Simulation summary

## HNMe2 adsorbed on Si0.5Ge0.5(100), with OH on each dimer's Si and H on its Ge, on alternate sides of the row, undissociated, 0.82 molecules/nm²
RPBE-D3//r2SCAN+rVV10 results
remark: not checked against measurements; one random arrangement of the alloy
binding energy to the surface (negative if bound): -0.78 eV

## HexSH adsorbed on Si(100)-(2×1), with one Cl on each dimer atom, undissociated, 0.85 molecules/nm²
rev-vdW-DF2//r2SCAN+rVV10 results
remark: not checked against measurements
binding energy to the surface (negative if bound): -0.44 eV

## Zr(NMe2)4 adsorbed on amorphous SiO2 with 4.1 Si-CH3 per nm², undissociated, 0.69 molecules/nm²
rev-vdW-DF2//r2SCAN+rVV10 results
remark: not checked against measurements; one small patch, and a learned potential made the glass
binding energy to the surface (negative if bound): -0.76 eV

## SiCl3OH adsorbed on Si-terminated hexagonal MoSi2(10-11)
r2SCAN+rVV10//rev-vdW-DF2 results
remark: the same calculation in rev-vdW-DF2 missed its lab check
ΔE$_{ads}$ (negative for stable adsorption): -0.57 eV
formation energy w.r.t. H$_{2}$O(g) + SiH$_{4}$(g) + HCl(g) + H$_{2}$(g): -4.05 eV

## F(ads) on Mo(110) predosed with F to 7.1 atoms per nm², lateral cell area: 1.12 nm²
RPBE//rev-vdW-DF2 results
remark: the same calculation in rev-vdW-DF2 missed its lab check on clean surfaces; the layer rearranges into a higher form than its reference, and a lower one may exist
ΔE$_{ads}$ (negative for stable adsorption): -4.22 eV
E$_{ads}$ − E$_{ads}$(clean surface), positive if weaker: 0.39 eV

## HfCl$_{4}$/Ge(100)-(2×1) with SH and H on opposite ends of each dimer and every SH on the same side of the row, undissociated, 0.78 molecules/nm²
HSE06-D3//r2SCAN+rVV10 results
remark: not checked against measurements
binding energy to the surface (negative if bound): -1.11 eV

## CO adsorption on fluorinated bixbyite In$_{2}$O$_{3}$(111), bridging F coverage 3.4 nm⁻², undissociated, 0.56 molecules/nm²
rev-vdW-DF2//r2SCAN+rVV10 results
remark: not checked against measurements; a bond of the surface opens
binding energy to the surface (negative if bound): -0.26 eV

## adsorbed HCl on hydroxylated hexagonal-phase La$_{2}$O$_{3}$(0001) with a hydroxyl density of 10.0 OH nm⁻², undissociated, 0.83 molecules/nm²
ωB97M-V//r2SCAN+rVV10 results
remark: not checked against measurements; one of several forms of this termination; the surface is metastable, as it has a lower form; at best metastable, as a reacted form is lower in r2SCAN+rVV10
binding energy to the surface (negative if bound): -0.17 eV

## H$_{2}$S adsorbed on the clean α-Al$_{2}$O$_{3}$(1$\bar{1}$02) surface, undissociated, 0.82 molecules/nm²
r2SCAN+rVV10 results
remark: not checked against measurements; at best metastable, as a reacted form is lower in r2SCAN+rVV10
binding energy to the surface (negative if bound): -0.83 eV

## H2Se adsorbed on β-Si3N4(0001) with 6.0 NH2 and 6.0 NH per nm², coverage 0.67 per nm², intact
HSE06-D3//r2SCAN+rVV10 results
remark: not checked against measurements; at best metastable, as a reacted form is lower in r2SCAN+rVV10
binding energy to the surface (negative if bound): -0.37 eV

## SiH3N(CH3)2 adsorbed on Si-terminated Mo3Si(110)
r2SCAN+rVV10//rev-vdW-DF2 results
remark: the same calculation in rev-vdW-DF2 missed its lab check
ΔE$_{ads}$ (negative for stable adsorption): -2.46 eV
formation energy w.r.t. CH$_{4}$(g) + NH$_{3}$(g) + SiH$_{4}$(g) + H$_{2}$(g): -0.61 eV

## clean monoclinic HfO2(001) substrate after AlCl3 adsorption, coverage 0.95 per nm², intact
rev-vdW-DF2//r2SCAN+rVV10 results
remark: not checked against measurements; counts from the monomer, though the vapour can be largely dimers; the surface is metastable, as it has a lower form; at best metastable, as a reacted form is lower in r2SCAN+rVV10
binding energy to the surface (negative if bound): -3.08 eV

## SiI$_{3}$N(CH$_{3}$)$_{2}$ adsorbed on the Si-terminated (112) surface of tetragonal WSi$_{2}$
optB88-vdW//rev-vdW-DF2 results
remark: the same calculation in rev-vdW-DF2 missed its lab check
ΔE$_{ads}$ (negative for stable adsorption): -1.30 eV
ΔE$_{f}$ (references: CH$_{4}$(g), NH$_{3}$(g), SiH$_{4}$(g), HI(g), H$_{2}$(g)): -2.06 eV

## cyclo[C(CH$_{2}$CH$_{3}$)CH$_{2}$CH$_{2}$CH$_{2}$CH] on Ru/Si-terminated CsCl-type RuSi(110)
RPBE//rev-vdW-DF2 results
remark: the same calculation in rev-vdW-DF2 missed its lab check
ΔE$_{ads}$ (negative for stable adsorption): 0.56 eV
formation energy w.r.t. CH$_{4}$(g) + H$_{2}$(g): 7.36 eV

## HNMe2 adsorbed on chlorinated rutile TiO2(110), with 2.6 terminal Cl and 2.6 bridging Cl per nm², undissociated, 0.87 molecules/nm²
r2SCAN+rVV10 results
remark: not checked against measurements; depends on the slab's thickness
binding energy to the surface (negative if bound): -1.63 eV

## ZrCl4 adsorbed on bare GaN(10-10), coverage 1.01 per nm², intact
RPBE-D3//r2SCAN+rVV10 results
remark: not checked against measurements
binding energy to the surface (negative if bound): -3.53 eV

## CH$_{3}$NHCHCH$_{2}$_ads on ruthenium (0001)
optB88-vdW//rev-vdW-DF2 results
remark: the same calculation in rev-vdW-DF2 missed its lab check
ΔE$_{ads}$ (negative for stable adsorption): -1.97 eV
reaction energy to form it from the gases CH$_{4}$, NH$_{3}$ and H$_{2}$: 1.60 eV

## AlMe3 adsorbed on TiN(111), with a full layer of O in the places of the next N, undissociated, 1.08 molecules/nm²
rev-vdW-DF2 results
remark: not checked against measurements; an idealized termination; counts from the monomer, though the vapour can be largely dimers; at best metastable, as a reacted form is lower in r2SCAN+rVV10; a bond of the surface opens
binding energy to the surface (negative if bound): -0.91 eV

## CH$_{2}$F$_{2}$ adsorbed on the clean Si-Co-Si-terminated CoSi$_{2}$(111) surface, undissociated, 0.91 molecules/nm²
vdW-DF2 results
remark: not checked against measurements
binding energy to the surface (negative if bound): -0.19 eV

## cyclo[CH$_{2}$CH$_{2}$CH$_{2}$CH$_{2}$CH$_{2}$CH$_{2}$CHCH] surface species on iridium (211)
RPBE//rev-vdW-DF2 results
remark: the same calculation in rev-vdW-DF2 missed its lab check
ΔE$_{ads}$ (negative for stable adsorption): -1.12 eV
formation energy w.r.t. CH$_{4}$(g) + H$_{2}$(g): 6.94 eV

## freestanding monolayer h-BN with adsorbed HBr, undissociated, 0.74 molecules/nm²
RPBE-D3//r2SCAN+rVV10 results
remark: not checked against measurements
binding energy to the surface (negative if bound): -0.21 eV

## MeOH adsorbed on bare monoclinic WO3(001), coverage 0.92 per nm², intact
r2SCAN+rVV10 results
binding energy to the surface (negative if bound): -1.37 eV

## BCl3 adsorbed on bare MgO(100), coverage 0.71 per nm², intact
RPBE-D3//r2SCAN+rVV10 results
remark: not checked against measurements; a bond of the surface opens
binding energy to the surface (negative if bound): -2.05 eV

## SiMe3(NEt2) adsorbed on bare Cu2O(111), undissociated, 0.81 molecules/nm²
r2SCAN+rVV10 results
remark: not checked against measurements; the surface is metastable, as it has a lower form
binding energy to the surface (negative if bound): -1.60 eV